First-principles data

hybrid DFT (HSE06) gives a Si dangling bond (backed by three Si, a centre of the Pb family) near the interface of Si(110) topped by SiO₂ and then HfO₂ (0.9 Å into the Si from interface 1, the upper (110) face of Si against SiO2, total charge 0, reaction: Si• + H2 → Si-H + H) (remark: one path at one site in one model; the released atom ends up bonded, not free; this method missed its lab check) a forward barrier of 1.36 eV, a reverse barrier of 0.98 eV and a reaction energy (final less initial state) of 0.38 eV. TASK on r2SCAN geometries gives 3C-SiC (F-43m) with B on 3.7% of the Si sites (1.8×10²¹ cm⁻³) (periodic array of neutral dopants, at the undoped r2SCAN lattice, no spin-orbit coupling) (remark: not checked against measurements) a dopant scattering potential for holes (rms matrix element times cell volume, between states 0.83 Å⁻¹ apart and 0.26 eV from the band edge) of 16 eV Å³. ωB97X-D3(BJ) predicts that the reactant complex of the gas-phase protolysis TaCl5 + CH3CH(CH3)OH → Ta(CH3CH(CH3)O)Cl4 + HCl (singlet) has a H-Cl distance (bond that the reaction forms) of 2.64 Å and a H-Cl Mayer bond order (bond that the reaction forms) of 0.00. harmonic transition-state theory on optB88-vdW//rev-vdW-DF2 gives the reaction Ru(acac)* + H* → Ru* + Hacac* on Al-terminated RuAl(100) (Hacac: acetylacetone (enol), acac: acetylacetonate) (remark: the same calculation in rev-vdW-DF2 missed its lab check on barriers; the barrier may be far too high, as the path may not begin at the reactant's lowest pose; only an estimate, as no saddle converged) a log10 of the forward rate constant in s⁻¹ (200 °C, per site at unit coverages) of -6.6, a log10 of the forward rate constant in s⁻¹ (300 °C, per site at unit coverages) of -3.0, a log10 of the forward rate constant in s⁻¹ (400 °C, per site at unit coverages) of -0.5 and a log10 of the backward rate constant in s⁻¹ (300 °C, per site at unit coverages) of 3.4. transition-state theory on rev-vdW-DF2//r2SCAN+rVV10 predicts that bis(cyclopentadienyl)cobalt adsorbed on a full inhibitor layer of acetic acid (bound by AcOH → C2H3O2* + ½ H2; 6.7 per nm²), less one molecule per cell, on bare Cu(111) surface (1.48 nm² cell, gas at 10 Pa) (remark: not checked against measurements; with estimated vibrations) has a log10 of the equilibrium fractional coverage by the intact molecule, ignoring reactions (250 °C) of -6.6. DFT-PBEsol gives the band of the scissor of AsH2 bonded to Ge (one mode per cell) at the reacting site after the step AsH3(g) → AsH2* + H* (at the two atoms of one dimer (bare Ge and bare Ge)) on otherwise H-terminated Si(001)-2×1 (2.4 nm² cell) (remark: the product may have lower forms) a harmonic wavenumber of 934 cm-1. DFT (r2SCAN) gives GaAs (F-43m) with Mg on 6.25% of the Ga sites (1.4×10²¹ cm⁻³) (periodic array of neutral dopants, at the undoped r2SCAN lattice, no spin-orbit coupling) (remark: the same calculation in HSE06 missed its lab check) a rise of the absorption edge (undoped host with as many holes in rigid bands) of 0.641 eV, an optical effective mass (undoped host with as many holes in rigid bands) of 0.435 m_e and a unscreened plasma energy (undoped host with as many holes in rigid bands) of 2.09 eV. CCSD(T)//ωB97X-D3(BJ) gives the S⁻ + WO₂⁺ ion-pair channel of gas-phase WO₂S under electron impact (remark: not checked against measurements) a thermochemical threshold energy at 0 K of 11.05 eV. DFT (r2SCAN) gives extra H atom at an interstitial site near the amorphous Al₂O₃/amorphous InGa₃Zn₂O₈ interface (4.0 Å into the amorphous InGa3Zn2O8 from interface 1, bonded to 1 O at charge +1, bonded to 1 Ga + 1 Zn at charge -1) (remark: one site in one model; one charge is only metastable; the glass itself may hold the carrier; includes a wider rearrangement of the stack; the same calculation in HSE06 missed its lab check) a transition level above valence band of amorphous InGa3Zn2O8 (+1/-1) of 2.52 eV. PW6B95-D3(BJ)//ωB97X-D3(BJ) gives the product complex of the gas-phase silylation Ni(CH2CHCH2)Cp + SiH2Cl2 → Ni(SiHCl2)Cp + CH3CHCH2 (singlet) (remark: not checked against measurements) an enthalpy at 298 K relative to the separated reactants of -86.3 kJ/mol. PBE0-D3(BJ)//ωB97X-D3(BJ) gives gaseous SiOBr2 (name: dibromooxosilicon) (remark: not checked against measurements) a vertical electron affinity of 0.70 eV, an adiabatic electron affinity of 2.08 eV and an anion vertical detachment energy of 3.24 eV. HSE06 on r2SCAN geometries predicts that an O atom (bonded to 1 In and 2 Ga; to 2 Ga without the defect; 2.44 Å from the defect) at interstitial H (charge -1; as H on metal; nearest metals Ga at 1.8 Å, In at 1.9 Å, In at 2.7 Å, Ga at 2.9 Å and Ga at 3.4 Å) in amorphous In-Ga oxide (In:Ga = 1:2) (remark: such values missed their lab check; a learned potential made the glass; usually not the lowest form at this charge; the sign means little, as η is near 1) has a quadrupole coupling C_Q of ¹⁷O of 4.86 MHz. DFT (r2SCAN) gives the inclusion of four cubically stacked layers on (0001) in InN [P63mc] (both faces together) an expansion normal to the fault of 0.077 Å and a step in an electron's potential energy across the fault (going towards the cation face) of -0.372 eV. harmonic transition-state theory on r2SCAN+rVV10//rev-vdW-DF2 gives SiH₃N(CH₃)₂(ads) → SiH₂N(CH₃)₂(ads) + H(ads) on MoSi₂(112) (tetragonal, Si termination, O precoverage 12.1 nm⁻²) (1.24 nm² cell) (remark: the same calculation in rev-vdW-DF2 missed its lab check on clean surfaces' barriers; the surface itself rearranges; the layer has a lower arrangement that the search missed; may include a further rebuilding of the surface; may be too fast, as any rise to the separated fragments isn't counted) a log10 of the forward rate constant in s⁻¹ (200 °C) of -2.1, a log10 of the forward rate constant in s⁻¹ (300 °C) of 0.6 and a log10 of the forward rate constant in s⁻¹ (400 °C) of 2.5. rev-vdW-DF2 predicts that C2H4 adsorbed on Si-terminated NiSi2(111) (remark: this method missed its lab check on binding energies) has a harmonic free energy of adsorption at 10 Pa (200 °C) of 0.12 eV, a harmonic free energy of adsorption at 10 Pa (300 °C) of 0.37 eV and a harmonic free energy of adsorption at 10 Pa (400 °C) of 0.62 eV. transition-state theory with Eckart tunneling on CCSD(T)//ωB97X-D3(BJ) predicts that the bimolecular gas-phase abstraction step SiH₃ + SiH₂Cl₂ → SiH₃Cl + SiH₂Cl (remark: this method's rates of abstraction were about tenfold off measurements) has a log10 of the rate constant in cm³ molecule⁻¹ s⁻¹ (100 °C, high-pressure limit) of -25.4, a log10 of the rate constant in cm³ molecule⁻¹ s⁻¹ (200 °C, high-pressure limit) of -22.8, a log10 of the rate constant in cm³ molecule⁻¹ s⁻¹ (300 °C, high-pressure limit) of -21.0 and a log10 of the rate constant in cm³ molecule⁻¹ s⁻¹ (400 °C, high-pressure limit) of -19.8. DFT-PBEsol gives LaOs4As12 [Im-3] (r2SCAN structure) a product ρλ of resistivity and mean free path (constant mean free path) of 30.7 ×10⁻¹⁶ Ω m². binary-encounter-Bethe (BEB) theory on Hartree-Fock orbitals with an ωB97M-V threshold gives gaseous InClI (name: chloroiodoindium) (remark: not checked against measurements) a peak total electron-impact ionization cross section of 12.2 Å² and an electron energy at the peak of the ionization cross section of 62 eV. PBEsol on HSE06 geometries gives an oxygen divacancy (VO–VO) in α-quartz GeO₂ [P3₁21] (charge +1, spin 1/2, about C1 symmetry, nucleus: O with 2 Ge at 1.73 to 1.78 Å, 1.78 Å from the atom with the most spin, the lower in isotropic coupling's size of 2 such) (remark: this charge is never the stable one) an isotropic ¹⁷O hyperfine coupling a of 0.94 MHz, an axial ¹⁷O hyperfine coupling b (A∥ = a + 2b) of -15.3 MHz, a quadrupole coupling eQVzz/h of ¹⁷O of -6.91 MHz and a net spin on the atom (in its Voronoi cell) of 0.090 electrons. ωB97M-V/SMD//B3LYP-D4 predicts that the second intermediate in the aqueous cleavage of the Si-Si bond of SiH2(OH)-Si(OH)3 (a cluster model of silicon) by water (3 further explicit waters, in pure water, associative path; at this point: with the bond broken and a new group on the center) has an intrinsic atomic orbital charge on the central Si of 1.38 e and an intrinsic atomic orbital charge on the leaving Si of 0.85 e. hybrid DFT (HSE06) predicts that O at an interstitial site in amorphous In-Zn oxide (In:Zn = 1:3 at. ratio) (at a site where it rests at charge 0 as a peroxide ion, with O bonded to Zn at 2.06 Å, Zn at 2.06 Å, In at 2.40 Å, and O bonded to Zn at 1.96 Å, Zn at 2.16 Å, Zn at 2.24 Å) (remark: a learned potential made the glass; not checked against measurements, and a related check on crystals missed; a single hole may be bound too weakly; one site in one model; includes a lasting rearrangement of the glass; a lower form of another sort isn't counted) has an effective correlation energy U of -2.00 eV. r2SCAN+rVV10//rev-vdW-DF2 predicts that CHCHCHCHCHCC* + O* -> CCHCHCHCHCC* + OH* on Mo (110) (remark: the same calculation in rev-vdW-DF2 missed its lab check) has an activation barrier from the separately adsorbed reactants of 1.57 eV. r2SCAN+rVV10//rev-vdW-DF2 gives the surface step Ta(CH₃)₃Cl₂* + AlH(CH₃)₂* → Ta(CH₃)₃Cl* + AlH(CH₃)₂Cl* on the aluminum-terminated (110) face of Al₃Ta (remark: this method puts whole depositions too far uphill; an adsorbed state has a lower form, perhaps behind a barrier) a reaction energy (each species adsorbed separately) of -1.54 eV. RPBE-D3//r2SCAN+rVV10 predicts that Mn(EtCp)2 adsorbed on α-cristobalite SiO2(101) with 4.9 single silanols per nm² (coverage 0.61 per nm², intact) (remark: the same calculation in r2SCAN+rVV10 missed its lab check) has an adsorption energy (negative if bound) of -0.96 eV. optB88-vdW//r2SCAN+rVV10 predicts that the reaction Mo(PhEt)2 → Mo(PhEt)* + PhEt (Mo(PhEt)2 = bis(ethylbenzene)molybdenum) at a full inhibitor layer of acetic acid (bound by AcOH + NH2* → C2H3O2* + NH3; 4.3 per nm²), less one molecule per cell, on a-Si₃N₄ with an areal density of 4.3 per nm² for NH₂ and 4.3 per nm² for NH (1.16 nm² cell) (remark: not checked against measurements; from a constrained structure, not a true saddle; its edge-sharing tetrahedra may be unusually reactive; one patch of a glass that a learned potential made; the slab has a lower form; the true top may be higher) has a transition-state energy (relative to the separated reactants) of 0.62 eV, an activation barrier (from the adsorbed state) of 1.95 eV and a shift of the transition-state energy by the inhibitor (inhibited less uninhibited surface, each at its best site) of 0.11 eV. DFT-PBEsol gives Y/F co-substituted polar orthorhombic Hf₀.₅Zr₀.₅O₂, Y at 6.25% of the cation sublattice and F at 3.12% of the anion sublattice (stress-free, one quasi-random Hf15Zr15Y2O62F2 cell, lowest unconstrained path found for polarization reversal in 32 formula units) (remark: not checked against measurements) a switching barrier of 47.8 meV per formula unit. DFT (LDA) predicts that anatase TiO2 with 1 Ca for Ti and 2 interstitial H in 8 formula units (lowest arrangement found, stress-free, space group P1, the ideal anatase cell's axes a ≤ b) (remark: the same calculation in PBEsol on the r2SCAN+rVV10 structure missed its lab check) has an optical permittivity along a of 6.05, an optical permittivity along b of 5.86 and an optical permittivity along c of 5.49. r2SCAN+rVV10//rev-vdW-DF2 predicts that Rh(cyclo[CH2CHCHCHCHCH])(EtCp) adsorbed on Rh(211) (remark: the same calculation in rev-vdW-DF2 missed its lab check; a bond is so stretched that an adsorbate may be little more than its pieces; some starts fell apart, so it may be short-lived; the slab's lower magnetic state isn't used) has a formation energy (against Rh(s), CH4(g) and H2(g)) of 9.98 eV. rev-vdW-DF2 predicts that HCl adsorbed on Co/Si-terminated CoSi(100) precovered with 8.5 Cl per nm² (1.17 nm² cell) (remark: this method missed its lab check on clean surfaces; the surface itself rearranges) has an adsorption energy (negative if bound) of -0.22 eV. r2SCAN + T-matrix and Boltzmann transport predicts that boron substituting for oxygen (BO) in MgO (charge +3, B relaxed off the site, like an interstitial beside a vacancy, no free-carrier scattering, 1e20 defects/cm³) (remark: this method missed its lab check on dopants that give free carriers; the defect's scattering is probably a little low) has a lattice thermal conductivity at 300 K (free paths limited by boundaries to 20 nm) of 14.0 W/(m K), a lattice thermal conductivity at 300 K (free paths limited by boundaries to 100 nm) of 20.5 W/(m K) and a lattice thermal conductivity at 300 K (free paths limited by boundaries to 1000 nm) of 27.2 W/(m K). DD-RSH-CAM predicts that interstitial silver (Agᵢ) in zinc-blende GeSi has a distance from the Ag atom to its nearest neighbour, Si (charge +1) of 2.51 Å and a distance from the Ag atom to its nearest neighbour, Si (charge 0) of 2.51 Å. DFT (r2SCAN) gives an O atom (bonded to 1 In, 1 Ga and 2 Zn; 3.24 Å from the defect) at interstitial H (charge -1; as a hydroxyl; nearest metals Zn at 2.5 Å, Ga at 2.5 Å, In at 2.7 Å, Ga at 2.8 Å and Ga at 2.8 Å) in amorphous oxide with a metal composition of In:Ga:Zn = 2:2:1 (remark: not checked against measurements; a learned potential made the glass; metals trap two of the electrons, and in HSE06 such forms are almost never as stable as charge +1; without the cell's charged background, about 0.2 eV higher per unit of positive charge; with the core hole its sign may differ) an initial-state O 1s binding-energy shift (relative to its element's mean in the defect-free film) of 0.01 eV and an initial-state O 1s binding-energy shift (relative to the same atom without the defect) of -0.09 eV.